| formula | symmetry | case | theory | remark | result |
|---|---|---|---|---|---|
| amorphous oxide with a metal composition of In:Ga:Zn = 2:1:2 | - | Ga atom (bonded to 5 O; 2.74 Å from the defect) at two interstitial H from a split H2 (charge 0; as one H on metal and a hydroxyl; the metals nearest to either H are In at 1.9 Å, Zn at 2.4 Å, Zn at 2.4 Å, Zn at 2.5 Å and Zn at 2.5 Å) | r2SCAN | such values missed their lab check; a learned potential made the glass | gallium-71 quadrupolar coupling C_Q 11.9 MHz; EFG tensor asymmetry 0.62 |
| monoclinic HfO₂ | - | lithium–carbon defect pair (Liᵢ–C_O), charge 0, spin 1/2, on the O site with 4 Hf at a mean 2.20 Å, about C1 symmetry, nucleus: O with 3 Hf at 2.07 to 2.17 Å and 1 Li at 2.08 Å, 2.79 Å from the atom with the most spin | DD-PBE0 on HSE06 geometries | - | isotropic hyperfine interaction with the oxygen-17 nucleus -8.29 MHz; ¹⁷O anisotropic HFCC A_aniso (A∥ = A_iso + 2A_aniso) -3.14 MHz; quadrupolar coupling constant χ of oxygen-17 1.28 MHz; spin density integrated over the atom's Voronoi cell 0.020 electrons |
| Ge(111) with one F bonded to every outermost Ge atom | - | etch step (*Ge)3GeF + NH3(g) → (*Ge)3Ge(NH2) + HF(g) (NH3 replacing F), 1.25 nm² supercell | r2SCAN+rVV10 | - | zero-point energy correction to the pre-reaction adsorption energy 0.14 eV; zero-point energy correction to the reaction energy, from separated reactants to separated products -0.05 eV |
| OsAl | Pm-3m | Li migration by the vacancy mechanism, on Os's site, paired with a vacancy of Os | RPBE on r2SCAN geometries | the same calculation in r2SCAN missed its lab check; an upper bound | diffusion activation energy at constant vacancy concentration 2.51 eV |
| C_O defect near the interface between amorphous HfO₂ and the amorphous In₃GaZn₂O₈ beneath it | - | distance from interface 2 into the amorphous In₃GaZn₂O₈: 6.4 Å | r2SCAN | one site in one model; one charge is only metastable; the glass itself may hold the carrier; includes a wider rearrangement of the stack; the same calculation in HSE06 missed its lab check | defect level (+6/+4) above E_V of a-In₃GaZn₂O₈ 1.31 eV; defect level (+5/+4) above E_V of a-In₃GaZn₂O₈ -0.35 eV |
| amorphous Si₃N₄ surface terminated with 4.3 NH₂ and 4.3 NH groups per nm² | - | band of the wag of NH2 bonded to Si (the higher in wavenumber of 2 such; one mode per cell) at the reacting site after the step N-H* + SiMe3(NMe2) → N-SiMe3* + HNMe2, 1.2 nm² surface cell | PBEsol | such values missed their lab check in r2SCAN+rVV10; one small patch, and a learned potential made the glass; the product may have lower forms | harmonic vibrational frequency 755 cm-1 |
| wurtzite GaN | - | lithium–germanium defect pair (Li_Ga–Ge_Ga), charge +1, spin 1, about C1 symmetry, nucleus: Ga with 4 N at 1.93 to 1.95 Å, 3.88 Å from the atom with the most spin | HSE06 | - | C_Q(⁶⁹Ga) 14.1 MHz; asymmetry parameter of the electric-field-gradient (EFG) tensor 0.34; spin density integrated over the atom's Voronoi cell -0.005 electrons; site-projected net spin of s character (PAW sphere) -0.006 electrons; spin-up minus spin-down p occupation in the atom's PAW sphere -0.009 electrons; N_d↑ − N_d↓ in the atom's PAW sphere 0.010 electrons |
| dissociation of adsorbed H₂ into 2 adsorbed H on Al/Rh-terminated RhAl(110) precovered with H at 13.8 atoms/nm² | - | supercell area of 1.01 nm² | rev-vdW-DF2 | this method missed its lab check on clean surfaces' barriers; getting through the layer probably has a higher barrier | forward barrier E_a,fwd, referenced to the adsorbed reactant 0.15 eV; transition-state energy relative to the separately adsorbed products 0.20 eV; transition-state energy referenced to the vapour-phase reactant 0.09 eV |
| gaseous SeCl(OMe) | - | name: chloro(methoxo)selenium | G0W0@ωB97X-D3(BJ)//ωB97X-D3(BJ) | - | ionisation energy of occupied level 1, counted from the highest, degenerate levels grouped 9.1 eV; ionisation energy of occupied level 2, counted from the highest, degenerate levels grouped 11.4 eV; ionisation energy of occupied level 3, counted from the highest, degenerate levels grouped 11.8 eV; ionisation energy of occupied level 4, counted from the highest, degenerate levels grouped 12.5 eV; ionisation energy of occupied level 5, counted from the highest, degenerate levels grouped 13.0 eV; ionisation energy of occupied level 6, counted from the highest, degenerate levels grouped 13.8 eV |
| hydroxylated α-Al₂O₃(0001) slab carrying 15.3 bridging OH groups per square nanometer of surface | - | C atom (in C4H10AlO4; bonded to 3 H and O) of the adsorbed product of the step O-AlMe(OiPr)* + O3 → O-Al(OiPr)(OOOMe)* (earlier: AlMe2(OiPr) monomer binds at O-H and loses Me as CH4), adsorbed at a surface density of 0.73 × 10¹⁴ per cm² | PBEsol ΔSCF on r2SCAN+rVV10 geometries | not checked against measurements; the product may have lower forms | C 1s core-electron binding energy shift (ΔCEBE) relative to C attached to 3 H and Al in an isolated (CH3)2AlOCH(CH3)2 molecule 1.22 eV |
| the reaction Co(CH3CH(CH2)NC(CH3)NCH(CH3)CH3)* → Co* + CH3CH(CH2)NC(CH3)NCH(CH3)CH3* on Co/Si-terminated CoSi(100) precovered with 15.4 Si per nm² | - | 1.56 nm² cell | optB88-vdW//rev-vdW-DF2 | the same calculation in rev-vdW-DF2 missed its lab check on clean surfaces' barriers; the surface itself rearranges; the layer is metastable; it binds differently on the clean surface; the clean surface's cell may differ in width | change in transition-state energy from the clean surface, with both energies relative to the gas -0.87 eV |
| Al₂O₃ on the cation-terminated In₀.₅Ga₀.₅As(001) surface | - | O atom (bonded to 3 Al at 1.75 to 1.84 Å; 1.7 Å from the defect's centre; 2.2 Å into the amorphous Al2O3 from the interface) at an O vacancy (charge +2; 1.7 Å into the amorphous Al2O3 from the interface) in a stack | HSE06 ΔSCF | atoms' shifts narrowly missed their lab check; one small model of the interface; the alloy is an ordered stand-in | O 1s CLS vs. mean BE inside defect-free a-Al₂O₃ 1.51 eV |
| fluorinated m-HfO₂(1̄11) with 18.3 F/nm² | - | reaction Hf(OCH3)4* → Hf vacancy + Hf(OCH3)4(g) at a top Hf atom (originally bonded to 6 F; already out on the surface, 6.3 Å from its lattice site), on a reconstructed surface, cell area 1.31 nm² | rev-vdW-DF2//r2SCAN+rVV10 | not checked against measurements; includes a rearrangement of the surface; the surface has many rebuilt forms, and lower ones may exist; the surface is metastable, as it has a lower form | ΔE_des of the etch product 2.94 eV |
| MeOH adsorbed on Si(111), with one OH on each top Si atom | - | intact molecule, surface coverage 0.87 nm^-2 | r2SCAN+rVV10 | an idealized termination | surface preparation energy (distortion to the adsorption geometry) 0.27 eV; adsorbate deformation energy 0.02 eV; interaction energy (E_int) of the distorted fragments, adsorbate and surface -1.09 eV; nonlocal dispersion contribution to the adsorption energy -0.13 eV; ΔZPVE upon adsorption 0.06 eV; largest harmonic wavenumber of the adsorbed species 3261 cm-1 |
| O vacancy with added OH near the interface of SiO2 on Si0.75Ge0.25(001) strained to Si | - | distance from interface 1 into the Si₀.₇₅Ge₀.₂₅: 0.3 Å | HISS | one site in one model; a lower structure may be missing; not checked against measurements | E_b (positive = bound) vs. free OH radical, E_F = E_VBM of Si₀.₇₅Ge₀.₂₅ 4.94 eV; OH-radical binding energy, positive if bound, Fermi level at the gap center of Si₀.₇₅Ge₀.₂₅ 4.36 eV; E_b (positive = bound) vs. free OH radical, E_F = E_CBM of Si₀.₇₅Ge₀.₂₅ 3.77 eV |
| α-Ga2O3 (R-3c) with Ge on 3.12% of the Ga sites (1.3×10²¹ cm⁻³) | - | periodic array of neutral dopants, at the undoped r2SCAN lattice, no spin-orbit coupling | LAK on r2SCAN geometries | not checked against measurements | E_F − E_CBM 1.250 eV |
| gaseous B(SiH3)3 | - | name: tris(silyl)borane | G0W0@ωB97X-D3(BJ)//ωB97X-D3(BJ) | - | ionisation energy of occupied level 1, counted from the highest, degenerate levels grouped 10.3 eV; ionisation energy of occupied level 2, counted from the highest, degenerate levels grouped 12.5 eV; ionisation energy of occupied level 3, counted from the highest, degenerate levels grouped 12.9 eV; ionisation energy of occupied level 4, counted from the highest, degenerate levels grouped 14.5 eV; ionisation energy of occupied level 5, counted from the highest, degenerate levels grouped 17.8 eV; ionisation energy of occupied level 6, counted from the highest, degenerate levels grouped 19.2 eV |
| MoI₄ on I/Mo(110) at an I precoverage of 5.3 atoms/nm² | - | supercell area of 1.12 nm² | rev-vdW-DF2 | an adsorbed state may be short-lived | longest intra-adsorbate Mo-I bond length 2.60 angstrom |
| W | Im-3m | randomly placed S atoms on W sites, 12.0 per 100 lattice sites | r2SCAN on PBEsol geometries | not fully relaxed | Fermi-level DOS per atom 0.49 states/(eV atom) |
| distorted, bare (100) slab of cubic TaN | - | surface Ta atom (bonded to 5 N, and to O of the adsorbate; 0.1 Å below the adsorbate-free surface's top heavy atom; one of 4 alike) beside intact adsorbed RuO4, adsorbed at a surface density of 0.65 × 10¹⁴ per cm² | RPBE ΔSCF on r2SCAN+rVV10 geometries | its lab check passed, but had no case like this; the thin slab distorts; the surface is metastable, as it has a lower form; partly dissociated, with a bond stretched by over 18%; may be in another magnetic state; the slab is probably too thin, so it may be 0.4 eV off; its calibration, in a metal, may not carry over; a bond of the surface opens | Ta 4f7/2 binding energy (referenced to the Fermi level, calibrated to one measured line) 24.26 eV |
| Ta | Im3̄m | random substitution of tantalum by bromine, 6.0 defects per 100 lattice sites | PBEsol | - | typical nearest-neighbor distance d(Br–Br) 3.77 angstrom; typical interatomic distance from bromine to the closest tantalum atom 2.64 angstrom; typical nearest-neighbor distance d(Ta–Ta) 2.78 angstrom |
| intermediate in the aqueous cleavage of the Si-O bond of Si(C(CH3)3)(OH)2-OSiH3 (a cluster model of a low-k film or a silane's monolayer) by water (helped by H3PO4) | - | 3 further explicit waters, etchant at 1 mol/L, associative path; at this point: adduct | ωB97M-V/SMD//B3LYP-D4 | - | Si(central)–O(leaving) Wiberg index 0.38; IAO charge on the central Si atom 1.74 e; IAO-derived partial atomic charge on the O being displaced -0.83 e |
| zb-AlN with 18.8% of the cations replaced by Mg and 6.25% of the N sites left vacant for charge compensation | - | σ = 0, single SQS configuration, Al₃₉Mg₉N₄₅ | LDA | not checked against measurements | lattice parameter a 4.426 angstrom |
| near-interface V_N plus S for SiO₂ on Si₃N₄ | - | distance from interface 1 into the amorphous SiO₂: 1.1 Å | r2SCAN | one site in one model; the defect moves or rebonds away from this site; its rebonding leaves an atom further out short of a bond; not checked against measurements | passivation ΔE (exothermic negative) for atom exchange with orthorhombic S₈, Fermi level at mid-gap in amorphous Si₃N₄ 0.20 eV; energy change on passivating with H₂S and liberating H₂ (negative if exothermic), E_F at mid-gap of amorphous Si₃N₄ 0.48 eV |
| Ru | P6₃/mmc | freestanding 1.17 nm (101̄0) film, [12̄10] transport at 300 K projected on atom-centered spheres, ordered chlorine adlayer of 8.7 atoms per nm² on top of a slab of 10 atomic layers, each face cut at a plane of ruthenium 0.78 Å above the next plane | r2SCAN | magnetic here, unlike the bulk, perhaps spuriously; functionals differ widely on its moments; the adsorbed atoms are so close that they probably repel and overlap | relative contribution of atomic layer 6 from the top to the ballistic conductance 8.2 %; relative contribution of atomic layer 7 from the top to the ballistic conductance 7.7 %; relative contribution of atomic layer 8 from the top to the ballistic conductance 9.2 %; relative contribution of atomic layer 9 from the top to the ballistic conductance 11.1 %; relative contribution of atomic layer 10 from the top to the ballistic conductance 10.9 % |
| the aqueous conversion of [Pb(C3H2O4)2(H2O)]²⁻ (distorted seesaw, singlet, ligand bound by 3 carboxyl O) to [Pb(C3H2O4)2]²⁻ (seesaw, singlet, ligand bound by 4 carboxyl O) | - | balanced by liquid water; ligand, in any protonation state: malonate | r2SCAN-D4/SMD//B3LYP-D4 with no outer waters | not checked against measurements | standard ΔG at 25 °C -8.5 kJ/mol |
| bare Al(111) | - | ordered monolayer of the amine C8H19N (R-NH2 → RNH2*, R = octyl), 3.63 molecules per nm², 1 per cell | optB88-vdW on rev-vdW-DF2 geometries | this kind of calculation missed its lab check; such changes were mostly too negative; noisy by about 0.05 eV; a thicker slab binds a little more weakly | ΔΦ -2.39 eV |
| amorphous gallium-zinc oxide (1:1 Ga:Zn) | - | O atom (bonded to 2 Ga and 1 Zn; 2.98 Å from the defect) at interstitial H (charge +1; as a hydroxyl; nearest metals Ga at 2.3 Å, Ga at 2.3 Å, Zn at 2.4 Å, Ga at 2.7 Å and Zn at 3.0 Å) | LAK on r2SCAN geometries | such values missed their lab check; a learned potential made the glass; includes a lasting rearrangement of the glass | ¹⁷O QCC (C_Q) 3.79 MHz |
| dissociation of adsorbed CH₃CH(CH₃)NCHCH₃ into adsorbed CH₃CH(CH₃)NCCH₃ and H on Ni/Si-terminated NiSi(010) (b < a < c setting) | - | - | optB88-vdW//rev-vdW-DF2 | not checked against measurements | ΔE_r (each adsorbed species calculated separately) -0.04 eV |
| tetragonal SrTiO₃ | I4/mcm | mercury atom occupying a titanium lattice site (Hg_Ti), net magnetization 0 μB (q = +2), 1 μB (q = +1) | r2SCAN | one charge is never the lowest (negative U); depends on the cell's size; may include a distortion of the host itself; this method missed its lab check | charge-state transition level (2+/+) referenced to the VBM 0.63 eV; charge-state transition level (2+/+) under the CBM 1.67 eV |
| rutile SnO2 | P42/mnm | interstitial O, net spin 1 μB at charge +1 and 0 μB at charge 0 | HSE06 | the carrier changes its orbital on the way; such barriers missed their lab check, and real ones can be far lower | classical activation energy for electron capture at charge +1, from the CC diagram 0.01 eV; Marcus electron-capture barrier, q = +1 0.03 eV; Marcus barrier for valence-band hole capture by the 0 charge state 0.06 eV |
| zinc-blende AlP | F4̄3m | tantalum atom occupying an aluminum lattice site (Ta_Al), net charge +2 per defect, number density 1 x 10^20/cm^3, scattering by free charge carriers excluded | HSE06 (partly with r2SCAN force constants) + T-matrix and Boltzmann transport | the same calculation in r2SCAN missed its lab check on dopants that give free carriers; the defect's scattering is probably a little low; from a small supercell, whose images affect the defect strongly | ⟨τ_ph-def⁻¹⟩ at 1 THz (IFC perturbation only) 0.18 ns⁻¹; ⟨τ_ph-def⁻¹⟩ at 1.5 THz (IFC perturbation only) 0.97 ns⁻¹; ⟨τ_ph-def⁻¹⟩ at 2 THz (IFC perturbation only) 3.5 ns⁻¹; ⟨τ_ph-def⁻¹⟩ at 3 THz (IFC perturbation only) 25 ns⁻¹; ⟨τ_ph-def⁻¹⟩ at 4 THz (IFC perturbation only) 61 ns⁻¹; ⟨τ_ph-def⁻¹⟩ at 6 THz (IFC perturbation only) 66 ns⁻¹ |